First-principles data

An Al substitutional neighboring interstitial H in diamond-cubic Ge [Fd-3m, cubic] (experimental lattice parameters, charge state 0, Cs symmetry) was studied in PBEsol (remark: the cell may be too small), where its d(H–Ge) at the defect (64-atom host supercell, 1 k-point) equals 1.633 Å and its d(Al–H) at the defect (64-atom host supercell, 1 k-point) equals 1.716 Å.